AuPt$_{6}$Rh (P4/mmm, #123) was studied in r2SCAN, where its lattice constant a equals 3.962 Å and its lattice constant c equals 7.848 Å.
Cu2GeSeTe2 (Imm2) was studied in PBEsol, where its volume equals 24.5 Å³/atom.
Within r2SCAN, a neutral O interstitial in SrInBi2 (P4/mmm) (32-atom cell) is found to have a largest shift of a host atom of 0.561 Å.
Within HSE06, the (010) surface of MgZn3S4 (Cm) (5.8 Å film) is found to have an ionization energy of 6.88 eV.
Sc$_{2}$C (10$\bar{1}$0) (P$\bar{3}$m1, #164) (11.4 Å film) was studied in r2SCAN, where its work function equals 2.85 eV.
Within r2SCAN, substitutional arsenic on the bismuth site (site 1 of 2) in Bi$_{2}$Ca$_{2}$O$_{7}$ (Imma, #74) (1 in 8) is found to have a substitution energy of -1.18 eV.
Al$_{6}$PAs$_{5}$ (010) (Cm, #8) (18.0 Å film) was studied in PBEsol, where its surface energy equals 0.82 J/m2.
Within r2SCAN, InZnNO (100) (Pca2$_{1}$, #29) (11.7 Å film) is found to have an electron affinity of 4.84 eV.